Q: What does r²SCAN+rVV10 give for Sc adatom on a free-standing 1H-WS2 monolayer with a nearest-neighbour S divacancy in the top layer (adsorbed from above) (remark: this method missed its lab check)?
A: The vertical displacement from the sheet midplane, upward positive is 2.14 angstrom.

Task: estimate the r²SCAN+rVV10 result for one V atom on free-standing monolayer 1T-PtSe2 with one Pt vacancy (at the transition state for passing through) (remark: the top is a crossing of two electronic states).
Answer: vertical displacement from the sheet midplane, upward positive 2.56 angstrom, QB(V) 1.15 e, μ_V (Hirshfeld) 2.59 μ_B, total magnetic moment 1 μ_B, minimum V–Se distance 2.37 angstrom and minimum V–Pt distance 2.69 angstrom

Task: estimate the r²SCAN+rVV10 result for one N atom on free-standing monolayer h-BN with a 21.8° tilt grain boundary of pentagons and heptagons containing B–B bonds (site reached on arriving from above, the relaxed defect's two sides being inequivalent and one designated upper).
Answer: guest z-position relative to the sheet's mid-plane, positive upward 1.36 angstrom, Bader effective charge of N -1.58 e, on-site magnetic moment of N within the PAW radius 0.65 μ_B, shortest distance between the guest N and the B atoms of the sheet 1.43 angstrom, displacement of the most displaced sheet atom 0.52 angstrom and total spin magnetic moment 1 μ_B

Task: estimate the r²SCAN+rVV10 result for one O atom on a suspended h-BN monolayer with an SW defect (site reached on arriving from above, the relaxed defect's two sides being inequivalent and one designated upper) (remark: the atom heals the defect).
Answer: guest z-position relative to the sheet's mid-plane, positive upward 1.30 angstrom, Bader effective charge of O -1.60 e, on-site magnetic moment of O within the PAW radius 0.00 μ_B, shortest distance between the guest O and the B atoms of the sheet 1.37 angstrom, displacement of the most displaced sheet atom 1.69 angstrom and total spin magnetic moment 0.00 μ_B

Q: What does r²SCAN+rVV10 give for one Hf atom on free-standing monolayer h-BN with a 21.8° tilt boundary of pentagons and heptagons, with N-N bonds (at its deepest site)?
A: The vertical displacement from the sheet midplane, upward positive is 1.40 angstrom, the QB(Hf) is 2.01 e, the μ_Hf (Hirshfeld) is 0.00 μ_B, the total magnetic moment is 0.0 μ_B, the minimum Hf–N distance is 1.96 angstrom and the minimum Hf–B distance is 2.29 angstrom.

Task: estimate the r²SCAN+rVV10 result for single Ca atom on freestanding 1H-WSe2 monolayer with one Se vacancy in the top Se layer (as adsorbed, bottom-side approach) (remark: this method missed its lab check).
Answer: vertical displacement from the sheet midplane, upward positive -3.50 angstrom

Task: estimate the r²SCAN+rVV10 result for one Nb atom on free-standing monolayer GaSe with one Se vacancy in the upper face (at the transition state for passing through).
Answer: vertical displacement from the sheet midplane, upward positive -3.93 angstrom, QB(Nb) 0.85 e, minimum Nb–Se distance 2.58 angstrom, minimum Nb–Ga distance 2.79 angstrom and distortion energy of the sheet 0.87 eV

Task: estimate the r²SCAN+rVV10 result for one Zr atom on free-standing monolayer 1H-MoTe2 with one Te vacancy in the upper face (where it lands from above) (remark: this method missed its lab check).
Answer: vertical displacement from the sheet midplane, upward positive 1.96 angstrom